crystal; symmetry; theory; remark; magnetization M [μB per atom]
Ge2SbO6; P42/mnm; r2SCAN meta-GGA; -; 0.00
B2 C1 Th1; Pmma; r²SCAN+rVV10; -; 0.00
SrLaTiN3; P4/nmm; r2SCAN meta-GGA; -; 0.00
Li1 O3 V1; R3c; DFT (PBEsol); -; 0.00
C1 Ge1 V3; Cmcm; r2SCAN meta-GGA; -; 0.00
In4GaN5; P42/mnm; r²SCAN+rVV10; -; 0.00
Cr1 F4 V1; C2/m; r²SCAN+U; the magnetic order is undecided; 1.17
Cu2 Mg1; P6_3/mmc; r2SCAN meta-GGA; -; 0.00
Ga3 Mo4 Se11; P321; HSE06 hybrid DFT; -; 0.00
Al1 Bi2 Cs3; Immm; r²SCAN+rVV10; -; 0.00
Ba4 Ga2 H2 Li2 P4 S2 Sr1; Pc; r2SCAN meta-GGA; -; 0.00
NaBi3S5; C2/m; r²SCAN+rVV10; -; 0.00
Ca6 Fe1 N5; Pnma; r2SCAN meta-GGA; -; 0.00
Na2CuSb; Cmcm; r²SCAN+rVV10; -; 0.00
rhombohedral Sb2Se3; -; rev-vdW-DF2; -; 0.00
In1 La2 N3; Pnma; r2SCAN meta-GGA; -; 0.00
Cs3 F12 In5; Im-3m; r²SCAN+rVV10; -; 0.00
In1 Li1 Mo1 Ru1; F-43m; r²SCAN+rVV10; -; 0.00
Ca1 Ga2 O4; Pna2_1; r2SCAN meta-GGA; -; 0.00
Bi1 Te4; R-3m; rev-vdW-DF2; -; 0.00
Li1 P1 Se4 Zn1; I-4; r²SCAN+rVV10; -; 0.00
Mg4P6N12Te; P63mc; r2SCAN meta-GGA; -; 0.00
beta-FeP4; -; r2SCAN meta-GGA; -; 0.00
wolframite InTaO4; -; HSE06 hybrid DFT; -; 0.00
Al2 H1; P4_2/mnm; r2SCAN meta-GGA; -; 0.00
S4 Sc3; I4/mmm; r2SCAN meta-GGA; -; 0.00
In2 Se5 Ti1; P-1; r²SCAN+rVV10; -; 0.00
Ga3N2O2F11; C2/c; r²SCANh; -; 0.00
H1 La1 Si1 Zn1; P4/nmm; HSE06 hybrid DFT; -; 0.00
Ca1 Cu2 O4; I4_1/a; r²SCANh; -; 0.00
Ba5 Li2 Na2 Pb2 Sb4; P-3m1; r2SCAN meta-GGA; -; 0.00
Mo1 N2; P-6m2; HSE06 hybrid DFT; -; 0.00